Relaxed structures from a DFT study of interstitial H in amorphous In-Mg oxide (In:Mg = 5:1)

They can include metastable forms and reference structures, such as a clean host or a free molecule. Learned potentials proposed many of the starting structures, and made any amorphous part.

A periodic cell (HIn50Mg10O85, charge -1), relaxed in HSE06:
146
Lattice="12.3427 0 0 0 12.3427 0 0 0 12.3427" pbc="T T T"
O 10.596 2.568 0.003
In 5.135 3.237 0.109
O 12.211 9.498 0.129
In 1.716 10.562 0.1
H 6.978 0.328 0.231
Mg 1.975 1.552 0.299
O 1.686 6.272 0.367
Mg 11.307 0.677 0.463
O 8.557 4.963 0.457
In 5.219 12.186 0.527
O 3.975 1.535 0.743
In 8.147 11.103 0.667
In 5.24 8.602 0.752
O 3.553 4.339 0.91
O 0.819 12.319 0.906
O 9.263 9.393 0.985
O 9.345 0.393 1.052
O 7.196 7.538 1.115
In 10.362 4.318 1.165
O 6.207 10.412 1.151
Mg 1.538 4.38 1.339
O 2.628 9.324 1.535
O 12.169 7.433 1.951
In 11.257 9.336 2.042
In 7.48 5.667 2.099
O 4.455 7.073 2.097
In 2.138 7.392 2.116
O 6.135 4.071 2.153
O 1.807 2.52 2.317
O 11.999 4.527 2.44
Mg 8.117 8.644 2.545
O 5.562 0.662 2.728
O 11.556 1.436 2.73
In 4.281 4.903 2.845
In 3.559 1.505 2.953
O 9.391 5.171 2.958
O 2.215 5.454 2.994
O 10.755 11.135 2.992
In 0.45 12.111 3.14
In 9.683 0.621 3.162
O 2.552 12.097 3.233
O 8.658 2.349 3.409
In 11.076 6.376 3.445
O 4.877 9.754 3.448
O 7.931 10.487 3.391
O 9.943 8.277 3.479
O 0.619 9.951 3.53
In 2.831 10.093 3.527
In 6.554 2.489 3.742
O 7.091 7.2 3.715
In 0.314 2.952 3.758
In 6.14 11.365 3.91
O 4.424 3.081 4.045
In 4.971 7.789 4.075
O 2.578 8.03 4.219
In 9.609 10.121 4.604
O 4.433 5.862 4.754
In 9.392 3.728 4.872
O 7.289 4.048 5.013
In 2.133 6.006 4.987
O 0.132 6.873 4.957
O 0.451 0.516 5.237
O 6.731 0.794 5.168
O 9.602 12.233 5.221
O 1.629 3.858 5.323
O 11.367 3.211 5.43
O 9.981 5.795 5.432
In 8.185 6.793 5.392
In 0.647 9.005 5.4
O 3.584 1.144 5.683
O 2.316 10.337 5.799
O 5.442 10.852 5.928
O 8.493 8.832 5.98
In 3.463 3.193 6.082
O 11.062 9.947 6.134
O 5.17 8.229 6.22
In 11.353 12.047 6.537
In 2.038 0.048 6.56
In 5.19 0.382 6.747
In 8.259 0.657 6.698
In 4.89 6.21 6.844
In 11.461 6.497 6.785
O 8.869 2.811 6.88
O 2.789 6.091 6.924
O 7.124 6.008 6.95
In 6.758 9.572 6.954
In 0.363 3.347 7.107
In 6.966 3.769 7.074
In 3.76 9.675 7.126
O 4.876 4.099 7.282
O 0.466 8.144 7.301
O 6.495 1.588 7.743
O 2.189 2.583 7.785
In 9.704 9.151 7.849
O 7.826 11.244 7.838
O 10.074 0.529 7.919
O 0.581 11.775 7.921
O 3.604 11.828 7.941
O 0.142 5.211 7.996
O 10.003 7.083 8.098
O 7.789 8.754 8.639
O 5.28 9.82 8.625
In 9.802 2.511 8.723
In 1.785 6.512 8.665
Mg 7.348 6.857 8.696
O 2.845 8.504 8.674
O 5.367 6.553 8.9
O 11.927 2.501 9.008
In 0.649 9.375 9.001
O 6.932 3.896 9.179
O 10.932 10.088 9.189
Mg 4.999 4.603 9.457
Mg 9.729 12.003 9.694
Mg 0.447 0.045 9.836
O 2.927 5.09 9.849
In 6.936 10.56 9.789
In 6.482 1.795 9.852
In 2.494 2.918 9.872
O 9.847 4.217 9.912
In 4.682 8.25 9.851
In 10.321 6.297 10.011
O 0.434 7.448 10.004
In 3.518 11.848 10.03
O 8.64 1.342 10.065
O 4.547 2.747 10.288
O 1.558 10.694 10.301
O 5.668 12.227 10.329
O 8.203 6.491 10.367
O 2.094 0.978 10.543
In 11.749 3.55 10.857
O 8.692 10.738 10.937
In 7.633 4.609 11.016
O 11.21 12.15 11.008
O 6.39 8.927 11.112
O 10.308 7.998 11.242
Mg 10.7 10.026 11.208
O 5.52 5.092 11.416
O 1.276 3.258 11.733
O 3.895 7.854 11.673
In 8.264 8.102 11.736
O 7.04 2.65 11.8
O 11.349 5.416 11.796
In 3.518 5.836 11.781
Mg 8.777 1.736 12.02
O 3.704 11.108 11.964
In 12.308 7.316 12.079

A periodic cell (HIn50Mg10O85, charge -1), relaxed in r2SCAN:
146
Lattice="12.3427 0 0 0 12.3427 0 0 0 12.3427" pbc="T T T"
O 10.615 2.593 0.121
O 12.306 9.483 0.093
In 1.759 10.585 0.058
In 5.181 3.105 0.176
In 5.235 0.021 0.289
Mg 1.903 1.54 0.336
O 8.293 3.976 0.379
O 1.738 6.222 0.401
Mg 11.244 0.71 0.502
O 3.823 1.503 0.739
In 5.106 8.91 0.829
In 8.304 11.02 0.944
O 0.795 12.312 0.885
O 9.234 0.495 1.006
O 3.707 4.353 1.023
O 7.155 7.674 0.957
O 6.275 10.728 0.97
O 9.365 9.271 1.077
In 7.135 5.624 1.246
Mg 1.676 4.338 1.392
O 2.72 9.335 1.491
In 10.013 3.945 1.676
H 6.171 3.042 1.832
O 12.258 7.417 1.971
In 11.387 9.358 2.047
O 4.435 7.107 2.056
In 2.162 7.404 2.15
O 9.161 5.926 2.323
O 1.784 2.534 2.384
Mg 8.496 7.999 2.459
O 5.567 0.727 2.66
O 11.507 1.478 2.689
O 11.67 4.411 2.857
O 10.812 11.223 2.856
In 3.596 1.541 2.951
In 4.34 5.008 2.96
O 2.203 5.445 3.044
In 9.587 0.678 3.116
O 6.459 5.052 3.06
O 4.963 9.765 3.129
In 0.478 12.14 3.052
O 8.928 2.712 3.22
O 8.147 11.201 3.195
O 2.608 12.109 3.238
In 11.024 6.389 3.398
O 0.681 9.969 3.443
In 2.889 10.11 3.514
In 6.579 2.566 3.642
O 10.158 8.405 3.578
In 6.159 11.445 3.783
In 0.355 2.797 3.948
O 7.182 7.758 3.954
In 5.076 7.871 4.042
O 4.465 3.157 4.053
O 2.592 8.074 4.229
In 9.667 10.295 4.485
In 7.688 5.921 4.703
O 4.421 5.976 4.843
O 0.1 6.869 4.949
O 0.574 0.665 5.031
In 2.115 6.037 5.039
O 6.803 0.908 5.109
O 7.451 3.82 5.144
O 9.669 0.229 5.21
In 9.585 3.457 5.156
O 9.871 5.583 5.181
O 1.629 3.865 5.431
In 0.566 9.053 5.356
O 3.689 1.219 5.722
O 5.352 10.858 5.675
O 11.45 2.841 5.793
O 2.254 10.352 5.791
O 8.6 9.491 6.022
O 11.219 10.265 6.011
In 3.531 3.252 6.149
O 5.107 8.297 6.211
In 2.101 0.082 6.412
In 11.377 0.048 6.451
In 8.223 0.721 6.724
In 11.311 6.441 6.663
In 5.292 0.293 6.774
O 7.141 5.987 6.789
In 6.723 9.631 6.824
In 4.923 6.3 6.898
O 2.792 6.1 6.986
O 8.898 2.826 7.083
In 3.682 9.646 7.127
In 6.968 3.794 7.197
In 0.473 3.325 7.329
O 0.281 8.171 7.264
O 4.899 4.205 7.373
O 6.392 1.76 7.747
In 9.864 9.294 7.687
O 0.582 0.098 7.814
O 7.168 11.561 7.764
O 3.583 11.782 7.869
O 9.947 0.427 8.029
O 2.353 2.816 7.973
O 0.033 5.256 8.014
O 9.881 7.136 7.976
Mg 7.649 6.995 8.461
O 7.888 8.967 8.56
O 5.237 9.761 8.554
In 1.785 6.434 8.723
O 2.777 8.459 8.71
In 9.926 2.47 8.839
O 5.568 6.569 8.933
In 0.676 9.27 9.023
O 11.053 10.122 9.138
O 12.009 2.492 9.278
O 6.908 3.865 9.325
Mg 5.036 4.665 9.456
In 6.882 10.599 9.732
Mg 0.405 0.242 9.793
O 9.903 4.33 9.814
In 6.432 1.75 9.866
In 10.525 6.471 9.903
In 4.741 8.23 9.856
Mg 9.65 12.128 9.913
O 3.074 5.199 9.998
O 0.373 7.356 10.005
In 3.431 11.803 9.955
In 2.539 2.999 10.058
O 8.623 1.524 10.214
O 1.489 10.773 10.196
O 8.31 6.626 10.295
O 5.552 12.207 10.276
O 4.609 2.907 10.422
O 2.118 1.013 10.598
In 8.008 4.691 10.799
O 8.676 10.726 11.001
O 11.224 12.172 11.045
In 11.728 3.67 11.079
O 6.347 9.041 11.067
Mg 10.836 10.089 11.147
O 10.354 8.143 11.168
In 8.293 8.349 11.589
O 3.929 7.909 11.689
O 5.901 5.101 11.839
O 11.237 5.546 11.77
O 1.316 3.323 11.872
O 3.744 11.017 11.891
In 3.68 5.913 11.97
O 6.619 1.615 12.053
In 12.327 7.288 12.145
Mg 8.596 1.947 12.19

A periodic cell (HIn50Mg10O85, charge -1), relaxed in HSE06:
146
Lattice="12.3427 0 0 0 12.3427 0 0 0 12.3427" pbc="T T T"
O 10.628 2.589 0.136
O 12.292 9.482 0.089
In 1.739 10.589 0.056
In 5.184 3.103 0.182
In 5.219 0.007 0.27
Mg 1.902 1.534 0.322
O 8.315 3.967 0.37
O 1.756 6.238 0.401
Mg 11.239 0.696 0.499
O 3.827 1.504 0.741
In 5.183 8.851 0.829
O 7.171 7.644 0.946
O 6.265 10.717 0.945
O 0.791 12.314 0.892
O 9.227 0.489 1.018
O 3.732 4.375 1.025
In 8.294 11.019 0.961
O 9.344 9.273 1.069
In 7.163 5.594 1.257
Mg 1.707 4.341 1.39
O 2.689 9.343 1.483
In 10.001 3.901 1.708
H 6.183 3.037 1.857
O 12.253 7.418 1.951
In 11.385 9.355 2.038
O 4.446 7.149 2.086
In 2.171 7.415 2.144
O 9.178 5.907 2.298
O 1.782 2.549 2.392
Mg 8.504 7.978 2.45
O 5.55 0.727 2.694
O 11.509 1.468 2.716
In 3.585 1.544 2.935
O 11.651 4.407 2.864
O 10.803 11.211 2.853
In 4.352 5.022 2.971
O 2.225 5.463 3.037
In 9.595 0.665 3.132
O 6.457 5.067 3.063
In 0.469 12.142 3.067
O 4.957 9.788 3.164
O 8.136 11.205 3.205
O 8.94 2.693 3.25
O 2.593 12.123 3.264
In 11.025 6.385 3.383
O 0.671 9.987 3.444
In 2.881 10.117 3.484
O 10.156 8.401 3.555
In 6.556 2.553 3.673
In 6.158 11.46 3.81
In 0.349 2.81 3.947
O 7.195 7.742 3.949
In 5.099 7.894 4.049
O 4.45 3.155 4.05
O 2.545 8.09 4.22
In 9.668 10.277 4.479
In 7.681 5.92 4.72
O 4.425 6.014 4.833
O 0.09 6.864 4.938
In 2.116 6.051 5.028
O 0.554 0.652 5.056
O 6.807 0.917 5.133
O 7.446 3.823 5.147
O 9.676 0.205 5.224
In 9.579 3.474 5.167
O 9.857 5.594 5.175
In 0.595 9.051 5.344
O 1.636 3.877 5.424
O 5.384 10.878 5.702
O 3.681 1.226 5.783
O 11.457 2.904 5.775
O 2.277 10.347 5.795
O 8.598 9.521 6.029
O 11.222 10.232 5.999
In 3.508 3.25 6.157
O 5.12 8.309 6.217
In 2.096 0.061 6.406
In 11.375 12.336 6.47
In 8.231 0.709 6.727
In 11.324 6.459 6.651
In 5.288 0.296 6.799
O 7.132 5.974 6.796
In 6.73 9.646 6.84
In 4.92 6.305 6.887
O 2.796 6.119 6.97
O 8.888 2.816 7.079
In 3.694 9.645 7.137
In 6.957 3.779 7.196
O 0.332 8.172 7.247
In 0.458 3.355 7.324
O 4.894 4.206 7.345
In 9.845 9.285 7.69
O 0.587 0.063 7.812
O 6.384 1.754 7.764
O 7.188 11.565 7.79
O 3.583 11.769 7.879
O 9.95 0.437 8.034
O 2.324 2.861 7.984
O 0.043 5.282 7.99
O 9.912 7.143 7.971
Mg 7.619 6.988 8.47
O 7.883 8.952 8.548
O 5.248 9.758 8.563
In 1.79 6.45 8.702
O 2.801 8.461 8.713
In 9.907 2.478 8.84
O 5.552 6.564 8.924
In 0.677 9.267 9.01
O 11.056 10.101 9.115
O 11.979 2.527 9.261
O 6.892 3.862 9.321
Mg 5.018 4.653 9.423
In 6.883 10.6 9.741
Mg 0.402 0.211 9.785
O 9.877 4.324 9.825
In 6.421 1.749 9.874
In 10.516 6.468 9.895
In 4.755 8.227 9.852
Mg 9.637 12.144 9.921
O 3.071 5.208 9.989
O 0.399 7.377 9.995
In 3.412 11.81 9.951
In 2.533 3 10.056
O 8.612 1.534 10.217
O 1.48 10.759 10.192
O 8.309 6.617 10.29
O 5.545 12.206 10.277
O 4.597 2.916 10.428
O 2.103 1.017 10.579
In 7.989 4.687 10.796
O 8.668 10.739 10.993
O 11.22 12.167 11.037
In 11.721 3.658 11.082
O 6.374 9.028 11.057
Mg 10.833 10.083 11.122
O 10.348 8.139 11.154
In 8.305 8.34 11.585
O 11.292 5.559 11.694
O 4 7.878 11.698
O 1.32 3.322 11.86
O 5.93 5.079 11.865
In 3.671 5.898 11.945
O 3.702 11.058 11.879
O 6.603 1.609 12.055
In 0.002 7.292 12.128
Mg 8.588 1.939 12.193

A periodic cell (HIn50Mg10O85, charge -1), relaxed in r2SCAN:
146
Lattice="12.3427 0 0 0 12.3427 0 0 0 12.3427" pbc="T T T"
Mg 8.498 1.976 0.083
O 10.528 2.583 0.092
In 4.964 3.177 0.107
O 12.26 9.527 0.149
In 1.722 10.643 0.131
O 8.271 4.056 0.178
O 1.641 6.31 0.325
In 5.252 0.071 0.391
Mg 1.889 1.582 0.361
Mg 11.179 0.699 0.551
In 4.891 9.053 0.686
O 3.806 1.513 0.807
O 7.255 7.494 0.843
O 0.756 0.002 0.939
O 3.508 4.42 0.908
In 6.887 5.542 0.917
O 6.247 10.72 1.015
In 8.287 10.942 1.02
O 9.174 0.435 1.084
In 10.2 4.424 1.105
O 9.357 9.205 1.078
Mg 1.518 4.437 1.296
O 2.737 9.382 1.525
O 6.036 4.032 2.018
O 4.503 7.147 1.976
O 12.266 7.49 1.95
In 2.168 7.445 2.083
In 11.342 9.376 2.095
O 9.339 5.92 2.233
O 1.785 2.568 2.309
O 11.92 4.587 2.308
Mg 8.533 7.786 2.337
O 5.596 0.819 2.684
O 11.447 1.421 2.692
In 4.276 4.984 2.829
In 3.54 1.548 3.007
O 2.199 5.521 2.963
O 10.758 11.182 2.982
In 9.539 0.629 3.229
O 8.676 2.524 3.233
O 2.521 12.139 3.204
In 0.41 12.162 3.178
O 4.933 9.877 3.281
O 8.097 11.126 3.281
In 11.125 6.37 3.357
O 0.659 9.981 3.501
In 0.235 2.995 3.584
O 10.082 8.341 3.59
In 2.866 10.166 3.576
In 6.559 2.591 3.664
O 7.127 7.528 3.728
In 6.146 11.511 3.854
O 4.447 3.175 4.021
In 5.071 7.887 3.969
O 2.679 8.102 4.186
In 9.558 10.166 4.55
O 4.499 5.952 4.712
In 9.336 3.712 4.883
O 0.179 6.915 4.897
O 7.265 4.109 4.999
In 2.201 6.099 4.963
O 11.362 3.498 5.14
O 6.762 0.934 5.189
O 1.749 3.934 5.21
O 9.918 5.821 5.197
O 0.417 0.569 5.276
In 8.127 6.854 5.335
O 9.622 12.316 5.336
In 0.603 9.073 5.389
O 3.603 1.16 5.551
O 2.284 10.424 5.786
O 5.484 10.911 5.853
In 3.562 3.234 6.026
O 8.472 8.942 5.977
O 11.048 10.014 6.116
O 5.186 8.292 6.198
In 2.024 0.214 6.622
In 11.44 6.473 6.637
In 11.345 12.078 6.628
In 5.187 0.439 6.69
In 8.263 0.72 6.802
O 8.898 2.835 6.846
In 0.53 3.446 6.836
In 4.946 6.263 6.817
O 2.845 6.131 6.915
O 7.181 6.018 6.968
In 6.752 9.638 6.972
In 6.987 3.761 7.076
In 3.745 9.723 7.071
O 4.925 4.147 7.297
O 0.435 8.174 7.275
O 2.281 2.508 7.678
O 6.475 1.586 7.814
In 9.713 9.217 7.8
O 0.172 5.274 7.935
O 9.976 7.107 7.938
O 7.867 11.291 7.93
O 3.614 11.885 7.914
O 0.595 11.77 7.992
O 10.077 0.646 8.112
In 10.69 2.678 8.091
In 1.78 6.573 8.628
O 2.808 8.577 8.645
O 5.269 9.873 8.585
Mg 7.403 6.902 8.695
O 7.817 8.791 8.701
O 5.42 6.569 8.921
In 0.639 9.503 8.915
O 6.866 3.812 9.235
O 10.908 10.161 9.171
O 0.05 2.24 9.516
Mg 4.981 4.649 9.49
O 10.1 4.086 9.594
H 8.993 2.007 9.817
In 2.322 2.881 9.847
O 2.923 5.129 9.832
In 10.616 6.46 9.824
In 4.661 8.28 9.811
In 6.928 10.58 9.837
Mg 9.695 12.046 9.838
Mg 0.43 0.206 9.935
In 6.273 1.767 9.913
O 0.334 7.442 9.956
In 3.48 11.742 10.025
O 4.45 2.838 10.301
O 8.4 6.46 10.301
O 1.543 10.72 10.333
O 8.486 1.409 10.376
O 5.605 12.172 10.368
In 8.259 4.453 10.524
O 2.203 0.933 10.674
In 11.759 3.498 11.017
O 6.288 8.981 11.1
O 8.677 10.66 11.072
O 11.187 12.117 11.105
O 10.355 8.098 11.151
Mg 10.793 10.081 11.211
In 8.298 8.281 11.545
O 5.598 5.1 11.567
O 3.769 7.926 11.6
O 11.186 5.452 11.712
In 3.486 5.896 11.764
O 1.313 3.331 11.86
O 3.806 10.963 11.999
O 6.506 1.761 12.14
In 12.266 7.359 12.101

A periodic cell (HIn50Mg10O85, charge -1), relaxed in HSE06:
146
Lattice="12.3427 0 0 0 12.3427 0 0 0 12.3427" pbc="T T T"
Mg 8.491 1.981 0.084
O 10.53 2.595 0.112
In 4.93 3.172 0.091
O 8.285 4.069 0.14
In 1.698 10.656 0.126
O 12.249 9.527 0.157
O 1.652 6.337 0.33
In 5.247 0.073 0.377
Mg 1.885 1.587 0.355
Mg 11.167 0.694 0.559
In 4.832 9.088 0.664
O 3.803 1.505 0.808
O 7.342 7.404 0.825
O 0.757 0.007 0.945
O 3.515 4.439 0.909
In 6.853 5.5 0.862
O 6.229 10.72 0.99
In 8.268 10.937 1.037
O 9.153 0.43 1.089
In 10.216 4.46 1.072
O 9.338 9.212 1.087
Mg 1.529 4.454 1.287
O 2.717 9.403 1.519
O 12.272 7.499 1.95
O 6.023 4.033 2.018
O 4.51 7.208 1.96
In 2.181 7.457 2.087
In 11.331 9.37 2.097
O 1.785 2.575 2.303
O 11.949 4.601 2.255
O 9.398 5.895 2.273
Mg 8.554 7.745 2.337
O 5.578 0.818 2.711
O 11.443 1.402 2.702
In 4.278 4.975 2.838
In 3.53 1.547 2.994
O 2.222 5.538 2.963
O 10.749 11.174 2.98
In 9.533 0.618 3.235
In 0.399 12.154 3.192
O 2.505 12.153 3.249
O 8.652 2.486 3.286
O 4.92 9.908 3.32
O 8.08 11.132 3.292
In 11.155 6.362 3.365
In 0.213 3.011 3.528
O 0.652 9.989 3.514
O 10.091 8.345 3.589
In 2.857 10.172 3.575
In 6.543 2.578 3.689
O 7.145 7.542 3.737
In 5.091 7.906 3.947
In 6.14 11.527 3.89
O 4.428 3.16 4.027
O 2.675 8.109 4.162
In 9.554 10.165 4.545
O 4.518 5.98 4.683
In 9.327 3.713 4.898
O 0.188 6.924 4.9
O 7.261 4.08 5.015
In 2.216 6.112 4.959
O 11.357 3.559 5.052
O 6.74 0.925 5.217
O 1.758 3.956 5.223
O 9.916 5.841 5.217
O 0.405 0.51 5.29
In 8.144 6.883 5.341
O 9.61 12.302 5.345
In 0.6 9.082 5.391
O 3.591 1.16 5.621
O 2.302 10.395 5.796
O 5.488 10.915 5.882
In 3.543 3.226 6.048
O 8.475 8.959 5.982
O 11.038 10.012 6.114
O 5.204 8.296 6.194
In 2.018 0.15 6.606
In 11.454 6.482 6.632
In 11.33 12.066 6.638
In 5.178 0.425 6.727
In 8.253 0.718 6.808
In 0.513 3.456 6.814
In 4.967 6.265 6.793
O 8.89 2.821 6.853
O 2.874 6.198 6.894
O 7.194 6.021 6.954
In 6.758 9.645 6.981
In 6.986 3.754 7.083
In 3.758 9.696 7.08
O 4.932 4.158 7.269
O 0.44 8.199 7.271
O 2.271 2.576 7.705
O 6.458 1.586 7.828
In 9.722 9.21 7.797
O 0.21 5.302 7.897
O 10.015 7.119 7.946
O 7.83 11.307 7.942
O 3.602 11.855 7.929
O 0.589 11.761 7.99
O 10.066 0.631 8.118
In 10.719 2.648 8.081
In 1.796 6.579 8.612
O 5.28 9.852 8.593
Mg 7.408 6.905 8.682
O 2.819 8.573 8.654
O 7.831 8.792 8.683
O 5.433 6.564 8.902
In 0.638 9.497 8.922
O 6.868 3.809 9.241
O 10.912 10.137 9.173
Mg 4.977 4.651 9.484
O 0.043 2.211 9.553
O 10.124 4.052 9.587
H 8.983 1.994 9.814
In 2.31 2.873 9.84
O 2.925 5.151 9.829
In 10.632 6.485 9.828
In 4.683 8.259 9.802
In 6.926 10.573 9.844
Mg 0.424 0.2 9.939
In 6.263 1.766 9.917
Mg 9.688 12.048 9.855
O 0.342 7.441 9.956
In 3.467 11.739 10.028
O 4.44 2.836 10.295
O 8.423 6.451 10.271
O 1.537 10.713 10.336
O 8.474 1.414 10.383
O 5.596 12.17 10.37
In 8.299 4.445 10.483
O 2.208 0.929 10.673
In 11.758 3.479 11.021
O 6.309 8.961 11.098
O 8.667 10.658 11.071
O 11.181 12.107 11.115
O 10.356 8.091 11.172
Mg 10.783 10.076 11.212
In 8.304 8.266 11.548
O 5.559 5.09 11.554
O 3.787 7.919 11.579
O 11.203 5.453 11.684
O 1.323 3.339 11.845
In 3.472 5.9 11.752
O 3.789 10.971 11.999
O 6.486 1.77 12.138
In 12.276 7.366 12.103
